Simulation summary

When P-doped 2H-MoS₂ (P63/mmc) with 1% of S sites substituted (3.7×10²⁰ cm⁻³) (bulk layered crystal, periodic array of neutral dopants, at the undoped r2SCAN+rVV10 lattice, no spin-orbit coupling) is calculated with LAK on r2SCAN+rVV10 geometries (remark: not checked against measurements), the number of free holes contributed by each dopant atom is 1.

We ran r2SCAN on Si (Fd-3m) with B on 0.781% of the Si sites (3.9×10²⁰ cm⁻³) (periodic array of neutral dopants, at the undoped r2SCAN lattice, no spin-orbit coupling) (remark: not checked against measurements) and found that its number of free holes contributed by each dopant atom is 1.

We ran HSE06 on r2SCAN geometries on F-43m 3C-SiC with Ga impurities filling 3.12% of the Si sites (N_Ga = 1.5×10²¹ cm⁻³) (periodic array of neutral dopants, at the undoped r2SCAN lattice, no spin-orbit coupling) (remark: not checked against measurements) and found that its number of free holes contributed by each dopant atom is 1 and its computed undoped band-gap energy E_g0 is 2.223 eV.

We ran HSE06 on r2SCAN+rVV10 geometries on 2H-MoSe2 (P63/mmc) with As on 6.25% of the Se sites (2.0×10²¹ cm⁻³) (bulk layered crystal, periodic array of neutral dopants, at the undoped r2SCAN+rVV10 lattice, no spin-orbit coupling) (remark: not checked against measurements) and found that its number of free holes contributed by each dopant atom is 1 and its computed undoped band-gap energy E_g0 is 1.388 eV.